Calculated properties

Task: estimate the r2SCAN+rVV10 result for MgAl2Te3Se (Aem2).
Answer: modulus of rigidity 18 GPa and modulus of elasticity 45 GPa

Q: What does r2SCAN give for Co<sub>3</sub>Ru (P-6m2, no. 187)?
A: The modulus of rigidity is 115 GPa and the modulus of elasticity is 297 GPa.

Task: estimate the r2SCAN+rVV10 result for CuHgZn<sub>14</sub> (P-6m2, no. 187).
Answer: modulus of rigidity 36 GPa and modulus of elasticity 96 GPa

Q: What does r2SCAN+rVV10 give for SrCd2As2 (P63/mmc)?
A: The modulus of rigidity is 28 GPa and the modulus of elasticity is 71 GPa.

Task: estimate the r2SCAN result for ZnGa<sub>6</sub>ON<sub>6</sub> (P6<sub>3</sub>, no. 173).
Answer: modulus of rigidity 100 GPa and modulus of elasticity 254 GPa

Task: estimate the r2SCAN+rVV10 result for SrYSb (P4/nmm, no. 129).
Answer: modulus of rigidity 27 GPa and modulus of elasticity 67 GPa

Q: What does r2SCAN give for Sc<sub>4</sub>Zr<sub>8</sub>N<sub>15</sub> (C2/m, no. 12)?
A: The modulus of rigidity is 108 GPa and the modulus of elasticity is 273 GPa.

Q: What does r2SCAN give for La<sub>3</sub>HfN<sub>4</sub> (R-3m, no. 166)?
A: The modulus of rigidity is 86 GPa and the modulus of elasticity is 218 GPa.

Q: What does r2SCAN+rVV10 give for LiTl<sub>5</sub>Ag<sub>4</sub>S<sub>10</sub> (I-4, no. 82)?
A: The modulus of rigidity is 12 GPa and the modulus of elasticity is 34 GPa.

Task: estimate the r2SCAN+rVV10 result for SrLaInS<sub>4</sub> (Pnma, no. 62).
Answer: modulus of rigidity 29 GPa and modulus of elasticity 75 GPa

Q: What does r2SCAN give for Co<sub>5</sub>NiGeSi (Pmmn, no. 59)?
A: The modulus of rigidity is 84 GPa and the modulus of elasticity is 223 GPa.

Q: What does r2SCAN give for Ti<sub>2</sub>Mo<sub>7</sub>CuGe<sub>5</sub>C<sub>6</sub> (P31m, no. 157)?
A: The modulus of rigidity is 85 GPa and the modulus of elasticity is 222 GPa.

Q: What does r2SCAN give for MgNi (Cmcm)?
A: The modulus of rigidity is 26 GPa and the modulus of elasticity is 70 GPa.

Task: estimate the r2SCAN result for CeCmO<sub>4</sub> (I4<sub>1</sub>/amd, no. 141).
Answer: modulus of rigidity 68 GPa and modulus of elasticity 182 GPa

Task: estimate the r2SCAN result for BaLaPd<sub>2</sub> (P2<sub>1</sub>/m, no. 11).
Answer: modulus of rigidity 15 GPa and modulus of elasticity 41 GPa

Task: estimate the r2SCAN result for MgSc<sub>2</sub>Se<sub>4</sub> (P6<sub>1</sub>22, no. 178).
Answer: modulus of rigidity 33 GPa and modulus of elasticity 85 GPa